DFT results

Q: What does r²SCAN+rVV10 give for MoCl$_{5}$ adsorbed on the clean In$_{0.5}$Ga$_{0.5}$As(110) surface (coverage 0.69 per nm², intact) (remark: this method missed its lab check; partly dissociated, with a bond stretched by over 18%; the alloy is an ordered stand-in)?
A: The adsorption energy (negative if bound) is -2.31 eV.

Task: estimate the RPBE//rev-vdW-DF2 result for Rh(CH2CHCH2)(CO)2 adsorbed on Rh(211) precovered with 7.5 CO per nm² (1.07 nm² cell) (remark: the same calculation in rev-vdW-DF2 missed its lab check on clean surfaces; the layer rearranges into a higher form than its reference, and a lower one may exist).
Answer: adsorption energy (negative if bound) 0.87 eV

Q: What does ωB97M-V//r²SCAN+rVV10 give for InMe3 adsorbed on GaAs(100)-(2×2), ending in As dimers with one H each (coverage 0.78 per nm², intact) (remark: not checked against measurements; at best metastable, as a reacted form is lower in r2SCAN+rVV10)?
A: The adsorption energy (negative if bound) is -0.91 eV.

Q: What does optB88-vdW//rev-vdW-DF2 give for Al(N(CH3)2)3 adsorbed on Al-terminated RuAl(100) precovered with 5.0 Cl per nm² (1.61 nm² cell) (remark: the same calculation in rev-vdW-DF2 missed its lab check on clean surfaces)?
A: The adsorption energy (negative if bound) is -3.64 eV.

Q: What does r²SCAN+rVV10//rev-vdW-DF2 give for Mo(CO)6 adsorbed on Mo(321) already carrying 10.8 NH adsorbates per square nanometre (surface cell area 1.67 nm²) (remark: the same calculation in rev-vdW-DF2 missed its lab check on clean surfaces)?
A: The adsorption energy (negative if bound) is -0.56 eV.

Q: What does rev-vdW-DF2//r²SCAN+rVV10 give for HNMe2 adsorbed on bare monoclinic ZrO2(001) (coverage 0.93 per nm², intact) (remark: the surface is metastable, as it has a lower form)?
A: The adsorption energy (negative if bound) is -1.44 eV.

Q: What does r²SCAN+rVV10 give for EtOH adsorbed on GaN(0001), with three Cl for every four top Ga atoms (coverage 0.95 per nm², intact) (remark: not checked against measurements; the slab has an unscreened polarization field; a bond of the surface opens)?
A: The adsorption energy (negative if bound) is -0.82 eV.

Task: estimate the optB88-vdW//rev-vdW-DF2 result for CoH(PF$_{3}$)$_{4}$ on Co/Si-terminated CoSi(100) with 5.1 preadsorbed CH$_{3}$ per nm² (1.56 nm² cell) (remark: the same calculation in rev-vdW-DF2 missed its lab check on clean surfaces; it may split as it lands).
Answer: adsorption energy (negative if bound) -0.64 eV and change in adsorption energy from the clean surface (positive if weaker) 0.31 eV

Q: What does rev-vdW-DF2 give for chlorotrimethylsilane on the clean Ni(100) surface (coverage 1.04 per nm², intact) (remark: the same calculation in r2SCAN+rVV10 missed its lab check; at best metastable, as a reacted form is lower in r2SCAN+rVV10)?
A: The adsorption energy (negative if bound) is -0.67 eV.

Task: estimate the ωB97M-V//r²SCAN+rVV10 result for EtSH adsorbed on zinc-blende ZnS(110), with one H2S for each top Zn, a third of them split into SH and H (coverage 0.82 per nm², intact) (remark: not checked against measurements; at best metastable, as a reacted form is lower in r2SCAN+rVV10).
Answer: adsorption energy (negative if bound) -0.45 eV

Task: estimate the r²SCAN+rVV10 result for BCl3 adsorbed on Ge(110), with one H on each top Ge atom (coverage 0.74 per nm², intact) (remark: not checked against measurements).
Answer: adsorption energy (negative if bound) -0.28 eV

Q: What does RPBE//rev-vdW-DF2 give for the Si$_{2}$H$_{6}$ adsorbate on the Si termination of TaSi$_{2}$(10$\bar{1}$2) with an existing N(CH$_{3}$)$_{2}$ adlayer (3.9 N(CH$_{3}$)$_{2}$ nm⁻²) (1.53 nm² cell) (remark: the same calculation in rev-vdW-DF2 missed its lab check on clean surfaces; an adsorbed state may be short-lived)?
A: The adsorption energy (negative if bound) is 0.22 eV.

Task: estimate the r²SCAN+rVV10 result for SiMe3(OMe) adsorbed on bare monoclinic HfO2(-111) (coverage 0.76 per nm², intact) (remark: not checked against measurements).
Answer: adsorption energy (negative if bound) -1.38 eV

Q: What does r²SCAN+rVV10 give for ZrCl4 adsorbed on fluorinated wurtzite ZnO(0001), with 5.6 bridging F per nm² (coverage 0.92 per nm², intact) (remark: not checked against measurements; the slab has an unscreened polarization field; at best metastable, as a reacted form is lower in r2SCAN+rVV10; a bond of the surface opens)?
A: The adsorption energy (negative if bound) is -2.97 eV.

Q: What does RPBE//rev-vdW-DF2 give for CH$_{3}$OH adsorbed on the Si/Ti-terminated Ti$_{5}$Si$_{3}$(0001) surface (remark: the same calculation in rev-vdW-DF2 missed its lab check; the program warned about an electronic state)?
A: The adsorption energy (negative if bound) is -0.51 eV and the formation energy (against CH4(g), H2O(g) and H2(g)) is 0.77 eV.

Task: estimate the r²SCAN+rVV10//rev-vdW-DF2 result for CoCl2 adsorbed on Si-terminated CoSi2(111) precovered with 3.6 N(CH3)2 per nm² (1.12 nm² cell) (remark: the same calculation in rev-vdW-DF2 missed its lab check on clean surfaces).
Answer: adsorption energy (negative if bound) -2.82 eV and change in adsorption energy from the clean surface (positive if weaker) 0.17 eV

Q: What does r²SCAN+rVV10 give for H$_{2}$O$_{2}$ adsorbed on Si(111)-(1×1)-Cl with monolayer Cl termination of the top Si atoms (coverage 0.87 per nm², intact) (remark: not checked against measurements; at best metastable, as a reacted form is lower in r2SCAN+rVV10)?
A: The adsorption energy (negative if bound) is -0.21 eV.

Q: What does rev-vdW-DF2 give for SiH$_{3}$N(CH$_{3}$)$_{2}$ adsorbed on Ni-precovered (15.6 nm⁻²) Si-terminated NiSi$_{2}$(111) (1.15 nm² cell) (remark: this method missed its lab check on clean surfaces)?
A: The adsorption energy (negative if bound) is -2.37 eV.

Task: estimate the RPBE//rev-vdW-DF2 result for atomic Cl adsorbed on Si-terminated IrSi(011) (axes b < a < c) precovered with 4.4 PF3 per nm² (1.57 nm² cell) (remark: the same calculation in rev-vdW-DF2 missed its lab check on clean surfaces).
Answer: adsorption energy (negative if bound) -2.69 eV and change in adsorption energy from the clean surface (positive if weaker) 0.61 eV

Q: What does rev-vdW-DF2//r²SCAN+rVV10 give for RuCp2 adsorbed on hydroxylated α-Al2O3(1-102), with 4.1 terminal OH and 4.1 bridging OH per nm² (coverage 0.82 per nm², intact) (remark: not checked against measurements)?
A: The adsorption energy (negative if bound) is -0.70 eV.

Q: What does RPBE//rev-vdW-DF2 give for AlH3(N(CH3)3) adsorbed on Al/Co-terminated CoAl(110) precovered with 14.3 Al per nm² (0.91 nm² cell) (remark: the same calculation in rev-vdW-DF2 missed its lab check on clean surfaces)?
A: The adsorption energy (negative if bound) is -0.99 eV.

Task: estimate the optB88-vdW//rev-vdW-DF2 result for CO-precovered Ru(0001) (7.5 CO per nm²) with adsorbed Ru(CO)$_{5}$ (1.59 nm² cell) (remark: the same calculation in rev-vdW-DF2 missed its lab check on clean surfaces; a ligand is bound by another atom than usual; an adsorbed state may be short-lived).
Answer: adsorption energy (negative if bound) -3.33 eV

Q: What does r²SCAN+rVV10//rev-vdW-DF2 give for SiHCl$_{3}$ on the Si-terminated tetragonal MoSi$_{2}$(112) surface at an initial Cl coverage of 8.1 atoms/nm² (1.24 nm² cell) (remark: the same calculation in rev-vdW-DF2 missed its lab check on clean surfaces; the surface itself rearranges; the layer has a lower arrangement that the search missed; may include a further rebuilding of the surface)?
A: The adsorption energy (negative if bound) is -0.42 eV and the change in adsorption energy from the clean surface (positive if weaker) is -0.01 eV.

Q: What does RPBE//rev-vdW-DF2 give for Al(CH3CH(CH2)CH3)3 adsorbed on Al/Sc-terminated Al3Sc(111) precovered with 3.4 N(CH3)2 per nm² (2.03 nm² cell) (remark: the same calculation in rev-vdW-DF2 missed its lab check on clean surfaces)?
A: The adsorption energy (negative if bound) is 0.47 eV.

Task: estimate the optB88-vdW//rev-vdW-DF2 result for H$_{2}$ on Si-terminated tetragonal WSi$_{2}$(112) with 12.1 preadsorbed Si atoms/nm² (1.24 nm² cell) (remark: the same calculation in rev-vdW-DF2 missed its lab check on clean surfaces).
Answer: adsorption energy (negative if bound) -0.08 eV and change in adsorption energy from the clean surface (positive if weaker) -0.01 eV

Task: estimate the HSE06-D3//r²SCAN+rVV10 result for ZrCp(NMe2)3 adsorbed on Si0.5Ge0.5(100), with OH on each dimer's Si and H on its Ge, on alternate sides of the row (coverage 0.82 per nm², intact) (remark: not checked against measurements; one random arrangement of the alloy; at best metastable, as a reacted form is lower in r2SCAN+rVV10).
Answer: adsorption energy (negative if bound) -1.13 eV

Q: What does RPBE-D3//r²SCAN+rVV10 give for ZnEt2 adsorbed on diamond(111), with one H on each top C atom (coverage 1.14 per nm², intact) (remark: not checked against measurements)?
A: The adsorption energy (negative if bound) is -0.50 eV.

Task: estimate the r²SCAN+rVV10 result for HBr adsorbed on monolayer MoSe$_{2}$ (freestanding) (coverage 0.66 per nm², intact) (remark: not checked against measurements).
Answer: adsorption energy (negative if bound) -0.18 eV

Q: What does r²SCAN+rVV10 give for Ru(EtCp)2 adsorbed on fluorinated bixbyite In2O3(111), with 3.4 bridging F per nm² (coverage 0.56 per nm², intact) (remark: not checked against measurements)?
A: The adsorption energy (negative if bound) is -1.39 eV.

Q: What does rev-vdW-DF2 give for the TiBr$_{4}$ adsorbate on the Al termination of Al$_{3}$Ti(110) with an existing CH$_{3}$CH(CH$_{2}$)CH$_{3}$ adlayer (3.6 CH$_{3}$CH(CH$_{2}$)CH$_{3}$ nm⁻²) (1.4 nm² cell) (remark: this method missed its lab check on clean surfaces; the program warned about an electronic state; an adsorbed state may be short-lived)?
A: The adsorption energy (negative if bound) is -0.67 eV.

Task: estimate the HSE06-D3//r²SCAN+rVV10 result for NF3 adsorbed on chlorinated rutile TiO2(110), with 2.6 terminal Cl and 2.6 bridging Cl per nm² (coverage 0.87 per nm², intact) (remark: not checked against measurements; depends on the slab's thickness).
Answer: adsorption energy (negative if bound) -0.30 eV

Q: What does ωB97M-V//r²SCAN+rVV10 give for CoCp(CO)2 adsorbed on a free monolayer of WSe2 (coverage 0.66 per nm², intact) (remark: not checked against measurements)?
A: The adsorption energy (negative if bound) is -0.60 eV.